gas-phase dissociative electron attachment e⁻ + SiH2(OMe) → SiH(OMe)⁻ + H | CCSD(T)//ωB97X-D3(BJ) (remark: not checked against measurements) | thermodynamic threshold (T = 0 K): 1.93 eV
gas-phase dissociative ionization e⁻ + TeH(NHMe) → Te(NHMe) + H⁺ + 2 e⁻ | PBE0-D3(BJ)//ωB97X-D3(BJ) (remark: not checked against measurements) | thermodynamic threshold (T = 0 K): 16.10 eV
TaF2⁺ + OH⁻ channel in the electron-impact ion-pair dissociation of gas-phase TaF2(OH) | ωB97M-V//ωB97X-D3(BJ) (remark: not checked against measurements) | thermodynamic threshold (T = 0 K): 11.98 eV
gas-phase dissociative ionization e⁻ + Me2C=CH2 → CH3C(CH2)2 + H⁺ + 2 e⁻, parent molecule: isobutene | PBE0-D3(BJ)//ωB97X-D3(BJ) | thermodynamic threshold (T = 0 K): 17.24 eV
gas-phase EI fragmentation pathway SbBr2(NH2) + e⁻ → SbBr(NH2) + Br⁺ + 2e⁻ | r2SCAN-D4//ωB97X-D3(BJ) (remark: not checked against measurements) | thermodynamic threshold (T = 0 K): 14.74 eV
the gas-phase dissociative ionization e⁻ + RuOCl3 → RuOCl2 + Cl⁺ + 2 e⁻ | PBE0-D3(BJ)//ωB97X-D3(BJ) (remark: not checked against measurements; a ground state's spin is unsure) | thermodynamic threshold (T = 0 K): 15.37 eV
gas-phase dissociative electron attachment e⁻ + SnH3Et → SnH2Et + H⁻ | B2GP-PLYP-D3(BJ)//ωB97X-D3(BJ) (remark: not checked against measurements) | thermodynamic threshold (T = 0 K): 2.63 eV
e + CF3CF=CH2 → CF3CFCH + H+ + 2e (dissociative ionization, gas phase), parent molecule: 2,3,3,3-tetrafluoropropene | r2SCAN-D4//ωB97X-D3(BJ) | thermodynamic threshold (T = 0 K): 18.32 eV
gas-phase EI fragmentation pathway FCN + e⁻ → CN + F⁺ + 2e⁻, parent molecule: cyanogen fluoride | B2GP-PLYP-D3(BJ)//ωB97X-D3(BJ) (remark: this method's mean absolute error is over its lab check's limit) | thermodynamic threshold (T = 0 K): 22.72 eV
IrOF3⁻ + F dissociation channel of electron attachment to an isolated IrOF4 molecule | CCSD(T)//ωB97X-D3(BJ) (remark: not checked against measurements; some of this molecule's thresholds have a large triples correction; a ground state's spin is unsure) | thermodynamic threshold (T = 0 K): -1.59 eV
loss of F⁻ from MoHF5 on gas-phase electron attachment to leave neutral MoHF4 | ωB97M-V//ωB97X-D3(BJ) (remark: not checked against measurements) | thermodynamic threshold (T = 0 K): -0.07 eV
gas-phase ion-pair formation e⁻ + Si(OMe)(OEt) → Si(OEt)⁺ + OCH3⁻ + e⁻ | PBE0-D3(BJ)//ωB97X-D3(BJ) (remark: not checked against measurements) | thermodynamic threshold (T = 0 K): 9.36 eV
gas-phase ion-pair formation e⁻ + ZnMePh → ZnPh⁺ + CH3⁻ + e⁻ | ωB97M-V//ωB97X-D3(BJ) (remark: not checked against measurements) | thermodynamic threshold (T = 0 K): 10.23 eV
gas-phase ion-pair formation e⁻ + Ta(SiMe3)F4 → Ta(SiMe3)F3⁺ + F⁻ + e⁻ | ωB97M-V//ωB97X-D3(BJ) (remark: not checked against measurements) | thermodynamic threshold (T = 0 K): 9.35 eV
gas-phase ion-pair formation e⁻ + InH3(SMe2) → InH3⁻ + Me2S⁺ + e⁻ | B2GP-PLYP-D3(BJ)//ωB97X-D3(BJ) (remark: not checked against measurements) | thermodynamic threshold (T = 0 K): 8.75 eV
gas-phase dissociative ionization e⁻ + SiH2(tBu) → SiH2⁺ + tBu + 2 e⁻ | B2GP-PLYP-D3(BJ)//ωB97X-D3(BJ) (remark: not checked against measurements) | thermodynamic threshold (T = 0 K): 11.30 eV
loss of F⁻ from SiFBr3 on gas-phase electron attachment to leave neutral SiBr3 | PBE0-D3(BJ)//ωB97X-D3(BJ) (remark: not checked against measurements) | thermodynamic threshold (T = 0 K): 2.90 eV
loss of Cl⁻ from RuClBr3 on gas-phase electron attachment to leave neutral RuBr3 | ωB97M-V//ωB97X-D3(BJ) (remark: not checked against measurements) | thermodynamic threshold (T = 0 K): -1.12 eV
the gas-phase dissociative electron attachment e⁻ + GeCl3(OtBu) → GeCl3⁻ + OtBu | r2SCAN-D4//ωB97X-D3(BJ) (remark: not checked against measurements) | thermodynamic threshold (T = 0 K): -0.29 eV
gas-phase dissociative ionization e⁻ + FeCp(CO)2 → Fe(CO)2⁺ + Cp + 2 e⁻ | B2GP-PLYP-D3(BJ)//ωB97X-D3(BJ) (remark: not checked against measurements; spin-contaminated) | thermodynamic threshold (T = 0 K): 10.82 eV
the gas-phase ion-pair formation e⁻ + ZrCl(OMe)2 → ZrCl(OMe)⁺ + OCH3⁻ + e⁻ | ωB97M-V//ωB97X-D3(BJ) (remark: not checked against measurements) | thermodynamic threshold (T = 0 K): 10.15 eV
the gas-phase dissociative electron attachment e⁻ + MoCl5(NHMe) → MoCl4(NHMe) + Cl⁻ | ωB97M-V//ωB97X-D3(BJ) (remark: not checked against measurements; far from the other functionals) | thermodynamic threshold (T = 0 K): -2.59 eV
gas-phase dissociative electron attachment e⁻ + SnMeF3 → SnF3 + CH3⁻ | CCSD(T)//ωB97X-D3(BJ) (remark: not checked against measurements) | thermodynamic threshold (T = 0 K): 3.08 eV
the gas-phase dissociative ionization e⁻ + SiH2FCl → SiHFCl + H⁺ + 2 e⁻ | r2SCAN-D4//ωB97X-D3(BJ) (remark: not checked against measurements) | thermodynamic threshold (T = 0 K): 17.38 eV
gas-phase ion-pair formation e⁻ + InH3(NHMe2) → InH3⁻ + HNMe2⁺ + e⁻ | CCSD(T)//ωB97X-D3(BJ) (remark: not checked against measurements) | thermodynamic threshold (T = 0 K): 8.69 eV
gas-phase dissociative electron attachment e⁻ + InH(NMe2) → In(NMe2) + H⁻ | CCSD(T)//ωB97X-D3(BJ) (remark: not checked against measurements) | thermodynamic threshold (T = 0 K): 0.31 eV
gas-phase electron-impact dissociative ionization e + CHClI → CClI⁺ + H + 2e | PBE0-D3(BJ)//ωB97X-D3(BJ) (remark: not checked against measurements) | thermodynamic threshold (T = 0 K): 12.29 eV
loss of F⁻ from CFI2 on gas-phase electron attachment to leave neutral CI2 | CCSD(T)//ωB97X-D3(BJ) (remark: not checked against measurements) | thermodynamic threshold (T = 0 K): 0.83 eV
the gas-phase dissociative ionization e⁻ + SnBr3 → SnBr2⁺ + Br + 2 e⁻ | CCSD(T)//ωB97X-D3(BJ) (remark: not checked against measurements) | thermodynamic threshold (T = 0 K): 10.89 eV
gas-phase EI fragmentation pathway ZrCl2I + e⁻ → ZrCl2 + I⁺ + 2e⁻ | B2GP-PLYP-D3(BJ)//ωB97X-D3(BJ) (remark: not checked against measurements; includes a large, rough spin-orbit shift) | thermodynamic threshold (T = 0 K): 14.17 eV
gas-phase dissociative ionization e⁻ + SiMe3(OtBu) → SiMe3 + OtBu⁺ (rearranged) + 2 e⁻ | ωB97M-V//ωB97X-D3(BJ) (remark: not checked against measurements) | thermodynamic threshold (T = 0 K): 10.96 eV
loss of F⁻ from MoF3(NH2) on gas-phase electron attachment to leave neutral MoF2(NH2) | B2GP-PLYP-D3(BJ)//ωB97X-D3(BJ) (remark: not checked against measurements) | thermodynamic threshold (T = 0 K): 1.22 eV